First-principles data

## amorphous indium-gallium oxide (1:1 In:Ga), O atom (bonded to 2 In and 2 Ga at 1.89 to 2.30 Å), undefected host, quenched structure no. 6
HSE06 on r²SCAN geometries results
remark: such values missed their lab check; a learned potential made the glass
quadrupole coupling C_Q of ¹⁷O: -3.46 MHz

## amorphous indium gallium zinc oxide with an atomic ratio of In:Ga:Zn = 1:3:6, O atom (bonded to 2 In and 2 Zn; 3.38 Å from the defect) at an O vacancy (charge +2; the missing O was bonded to 1 Ga and 3 Zn; nearest metals Zn at 2.0 Å, Zn at 2.0 Å, Ga at 2.2 Å, Zn at 2.8 Å and Ga at 3.0 Å)
HSE06 on r²SCAN geometries results
remark: such values missed their lab check; a learned potential made the glass; includes a lasting rearrangement of the glass
quadrupole coupling C_Q of ¹⁷O: 1.38 MHz

## amorphous indium-zinc oxide (1:3 In:Zn), O atom (bonded to 3 In and 1 Zn at 2.07 to 2.26 Å), undefected host, quenched structure no. 6
DFT (r2SCAN) results
remark: such values missed their lab check; a learned potential made the glass
quadrupole coupling C_Q of ¹⁷O: -2.31 MHz
field-gradient asymmetry η: 0.44

## amorphous indium gallium zinc oxide with an atomic ratio of In:Ga:Zn = 1:2:1, O atom (bonded to 3 Ga at 1.85 to 1.92 Å), undefected host, quenched structure no. 7
HSE06 on r²SCAN geometries results
remark: such values missed their lab check; a learned potential made the glass
quadrupole coupling C_Q of ¹⁷O: 4.95 MHz

## amorphous indium gallium zinc oxide with an atomic ratio of In:Ga:Zn = 3:1:2, O atom (bonded to 3 In and 1 Zn; 3.24 Å from the defect) at interstitial H (charge +1; as a hydroxyl; nearest metals In at 2.4 Å, In at 2.4 Å, Ga at 2.4 Å, Zn at 2.6 Å and Zn at 3.2 Å)
HSE06 on r²SCAN geometries results
remark: such values missed their lab check; a learned potential made the glass
quadrupole coupling C_Q of ¹⁷O: -1.72 MHz

## non-crystalline In₂O₃, O atom (bonded to 3 In; 3.04 Å from the defect) at interstitial H (charge -1; as H on metal; nearest metals In at 1.7 Å, In at 2.2 Å, In at 2.6 Å, In at 2.8 Å and In at 2.9 Å)
LAK on r²SCAN geometries results
remark: such values missed their lab check; a learned potential made the glass; usually not the lowest form at this charge
quadrupole coupling C_Q of ¹⁷O: 4.84 MHz

## amorphous indium-zinc oxide (1:2 In:Zn), O atom (bonded to 1 In and 2 Zn; to 2 In and 2 Zn without the defect; 3.38 Å from the defect) at interstitial H (charge -1; as a hydroxyl; nearest metals Zn at 2.3 Å, In at 2.4 Å, Zn at 2.5 Å, Zn at 2.6 Å and In at 3.1 Å)
LAK on r²SCAN geometries results
remark: such values missed their lab check; a learned potential made the glass; it may ionize in a larger cell; metals trap two of the electrons, and in HSE06 such forms are almost never as stable as charge +1; includes a lasting rearrangement of the glass
quadrupole coupling C_Q of ¹⁷O: 4.73 MHz

## amorphous indium gallium zinc oxide with an atomic ratio of In:Ga:Zn = 1:1:4, O atom (bonded to 1 Ga and 2 Zn; to 1 Ga and 3 Zn without the defect; 1.60 Å from the defect) at an O vacancy (charge +2; the missing O was bonded to 2 In and 2 Zn; nearest metals Zn at 2.2 Å, Zn at 2.2 Å, Ga at 2.7 Å, In at 2.8 Å and In at 2.9 Å)
HSE06 on r²SCAN geometries results
remark: such values missed their lab check; a learned potential made the glass
quadrupole coupling C_Q of ¹⁷O: 5.01 MHz

## amorphous indium gallium zinc oxide with an atomic ratio of In:Ga:Zn = 2:1:2, O atom (bonded to 1 In, 1 Ga and 2 Zn; 2.97 Å from the defect) at an O vacancy holding two H (charge 0; as two H on metals; the missing O was bonded to 2 In and 1 Zn; nearest metals Zn at 2.0 Å, In at 2.1 Å, Zn at 2.9 Å, In at 3.1 Å and Zn at 3.4 Å)
HSE06 on r²SCAN geometries results
remark: such values missed their lab check; a learned potential made the glass; includes a lasting rearrangement of the glass; the sign means little, as η is near 1
quadrupole coupling C_Q of ¹⁷O: 1.80 MHz

## amorphous In-Ga-Zn oxide (In:Ga:Zn = 4:1:1), O atom (bonded to 3 In and 1 Zn; 3.38 Å from the defect) at interstitial H (charge -1; as a hydroxyl; nearest metals In at 2.6 Å, In at 2.7 Å, In at 2.7 Å, In at 2.7 Å and In at 2.7 Å)
HSE06 on r²SCAN geometries results
remark: such values missed their lab check; a learned potential made the glass; the structure isn't a minimum in HSE06; it may ionize in a larger cell; metals trap two of the electrons, and in HSE06 such forms are almost never as stable as charge +1
quadrupole coupling C_Q of ¹⁷O: -3.50 MHz

## amorphous indium-zinc oxide (2:1 In:Zn), O atom (bonded to 4 In; 2.81 Å from the defect) at an O vacancy holding one H (charge +1; as H on metal; the missing O was bonded to 3 In and 1 Zn; nearest metals In at 1.9 Å, In at 2.3 Å, In at 2.3 Å, Zn at 2.7 Å and In at 3.3 Å)
DFT (r2SCAN) results
remark: such values missed their lab check; a learned potential made the glass; the sign means little, as η is near 1
quadrupole coupling C_Q of ¹⁷O: 0.84 MHz
field-gradient asymmetry η: 0.93

## amorphous In-Zn oxide (In:Zn = 1:5), O atom (bonded to 4 Zn; 2.82 Å from the defect) at an O vacancy holding two H (charge 0; as two H on metals; the missing O was bonded to 2 In and 2 Zn; nearest metals Zn at 2.1 Å, Zn at 2.1 Å, In at 2.2 Å, In at 2.8 Å and Zn at 3.2 Å)
DFT (r2SCAN) results
remark: such values missed their lab check; a learned potential made the glass
quadrupole coupling C_Q of ¹⁷O: -2.24 MHz
field-gradient asymmetry η: 0.39

## amorphous indium-gallium oxide (2:1 In:Ga), O atom (bonded to 4 In; 3.78 Å from the defect) at interstitial H (charge -1; as a hydroxyl; nearest metals In at 2.4 Å, Ga at 2.4 Å, In at 2.6 Å, In at 2.6 Å and In at 3.1 Å)
DFT (r2SCAN) results
remark: such values missed their lab check; a learned potential made the glass; metals trap two of the electrons, and in HSE06 such forms are almost never as stable as charge +1; includes a lasting rearrangement of the glass
quadrupole coupling C_Q of ¹⁷O: 2.12 MHz
field-gradient asymmetry η: 0.76

## amorphous Ga-Zn oxide (Ga:Zn = 1:2), O atom (bonded to 1 Ga and 2 Zn at 1.84 to 1.95 Å), defect-free, quenched sample 7
HSE06 on r²SCAN geometries results
remark: such values missed their lab check; a learned potential made the glass
quadrupole coupling C_Q of ¹⁷O: 4.29 MHz

## amorphous gallium-zinc oxide (1:5 Ga:Zn), O atom (bonded to 1 Ga and 2 Zn; 2.98 Å from the defect) (the lower in coupling of 2 such) at interstitial H (charge -1; as H on metal; nearest metals Zn at 1.7 Å, Zn at 1.8 Å, Zn at 2.8 Å, Zn at 3.3 Å and Zn at 3.4 Å)
DFT (r2SCAN) results
remark: such values missed their lab check; a learned potential made the glass; usually not the lowest form at this charge
quadrupole coupling C_Q of ¹⁷O: 4.51 MHz
field-gradient asymmetry η: 0.84

## amorphous indium gallium zinc oxide with an atomic ratio of In:Ga:Zn = 5:1:3, O atom (bonded to 2 In and 1 Ga; 3.95 Å from the defect) at an O vacancy with one H 2.5 Å away (charge -1; as H on metal; the missing O was bonded to 3 In and 1 Zn; the metals nearest to the vacant site are In at 1.6 Å, In at 1.8 Å, Zn at 2.7 Å, In at 2.7 Å and In at 3.3 Å)
HSE06 on r²SCAN geometries results
remark: such values missed their lab check; a learned potential made the glass; metals trap two of the electrons, and in HSE06 such forms are almost never as stable as charge +1
quadrupole coupling C_Q of ¹⁷O: 6.03 MHz

## amorphous indium-gallium oxide (3:1 In:Ga), O atom (bonded to 3 In and 1 Ga; 3.27 Å from the defect) at an O vacancy holding one H (charge +1; as H on metal; the missing O was bonded to 4 In; nearest metals In at 2.0 Å, In at 2.2 Å, In at 2.4 Å, In at 2.6 Å and In at 3.3 Å)
HSE06 on r²SCAN geometries results
remark: such values missed their lab check; a learned potential made the glass
quadrupole coupling C_Q of ¹⁷O: 1.36 MHz

## amorphous indium gallium zinc oxide with an atomic ratio of In:Ga:Zn = 5:1:6, O atom (bonded to 2 In, 1 Ga and 1 Zn; 3.94 Å from the defect) at an O vacancy with one H 2.7 Å away (charge -1; as H on metal; the missing O was bonded to 1 In and 3 Zn; the metals nearest to the vacant site are Zn at 1.6 Å, Zn at 1.8 Å, In at 2.0 Å, Zn at 2.2 Å and Zn at 3.1 Å)
DFT (r2SCAN) results
remark: such values missed their lab check; a learned potential made the glass; it may ionize in a larger cell; metals trap two of the electrons, and in HSE06 such forms are almost never as stable as charge +1
quadrupole coupling C_Q of ¹⁷O: 3.33 MHz
field-gradient asymmetry η: 0.56

## amorphous Ga-Zn oxide (Ga:Zn = 2:1), O atom (bonded to 1 Ga and 2 Zn; to 2 Ga and 2 Zn without the defect; 3.27 Å from the defect) at an O vacancy (charge 0; the missing O was bonded to 3 Ga; nearest metals Ga at 1.3 Å, Ga at 1.8 Å, Ga at 2.9 Å, Zn at 3.4 Å and Ga at 3.5 Å)
DFT (r2SCAN) results
remark: such values missed their lab check; a learned potential made the glass; includes a lasting rearrangement of the glass
quadrupole coupling C_Q of ¹⁷O: 4.87 MHz
field-gradient asymmetry η: 0.47

## amorphous indium gallium zinc oxide with an atomic ratio of In:Ga:Zn = 10:1:1, O atom (bonded to 3 In and 1 Zn; 2.96 Å from the defect) at an O vacancy (charge +2; the missing O was bonded to 2 In and 1 Zn; nearest metals Zn at 2.2 Å, In at 2.3 Å, In at 2.9 Å, Ga at 3.0 Å and In at 3.6 Å)
DFT (r2SCAN) results
remark: such values missed their lab check; a learned potential made the glass
quadrupole coupling C_Q of ¹⁷O: -1.67 MHz
field-gradient asymmetry η: 0.84

## amorphous indium gallium zinc oxide with an atomic ratio of In:Ga:Zn = 3:1:1, O atom (bonded to 3 In; 3.83 Å from the defect) at an O vacancy (charge 0; the missing O was bonded to 4 In; nearest metals In at 1.8 Å, In at 1.9 Å, In at 2.3 Å, In at 2.8 Å and Zn at 3.8 Å)
LAK on r²SCAN geometries results
remark: such values missed their lab check; a learned potential made the glass; the structure isn't a minimum in HSE06; includes a lasting rearrangement of the glass
quadrupole coupling C_Q of ¹⁷O: 4.81 MHz

## amorphous InGaZnO4 of low density (5.53 g/cm³), O atom (bonded to 2 In, 1 Ga and 1 Zn; 3.30 Å from the defect) at interstitial H (charge +1; as a hydroxyl; nearest metals In at 2.7 Å, In at 2.8 Å, In at 3.0 Å, Ga at 3.2 Å and Ga at 3.3 Å)
DFT (r2SCAN) results
remark: such values missed their lab check; a learned potential made the glass; includes a lasting rearrangement of the glass; the sign means little, as η is near 1
quadrupole coupling C_Q of ¹⁷O: -3.31 MHz
field-gradient asymmetry η: 0.98

## amorphous indium-gallium oxide (1:5 In:Ga), O atom (bonded to 1 In and 2 Ga; 3.07 Å from the defect) at an O vacancy (charge 0; the missing O was bonded to 3 Ga; nearest metals Ga at 1.7 Å, Ga at 2.2 Å, Ga at 2.2 Å, Ga at 3.4 Å and Ga at 3.5 Å)
LAK on r²SCAN geometries results
remark: such values missed their lab check; a learned potential made the glass; includes a lasting rearrangement of the glass
quadrupole coupling C_Q of ¹⁷O: 4.15 MHz

## amorphous In-Ga-Zn oxide (In:Ga:Zn = 2:1:3), O atom (bonded to 1 In and 3 Zn at 1.92 to 2.13 Å), defect-free, quenched sample 3
HSE06 on r²SCAN geometries results
remark: such values missed their lab check; a learned potential made the glass
quadrupole coupling C_Q of ¹⁷O: -1.79 MHz